Calculated properties

Sr2RuHfO6 [I4/m], F substituting for O (4-fold site), 8.33% F by AM05 -> total magnetization of the cell 2.904 μ_B, largest single-site spin moment (m_max) 0.820 μ_B
tetragonal stannous oxide, two-dimensional (2D) nanosheet, 2L by vdW-DF-C09 -> valence band maximum below the vacuum level 4.42 eV [lab value: SnO (P4/nmm): ionisation energy 4.65 eV (film, p-type, measured in air, photoelectron spectroscopy in air)]
CuI (cuprous iodide) [R3m, #160], Zn_Cu center (site 4 of 4), with 25% zinc by DFT (PBEsol) (remark: doubtful: the moment doesn't fit the electron count, so bands are partly filled on this k-mesh) -> total magnetization of the cell 0.755 μ_B, largest single-site spin moment (m_max) 0.201 μ_B
beta-manganese monoboride, (001)-oriented surface, film thickness 8.2 Å by DFT (PBE) -> work function 4.78 eV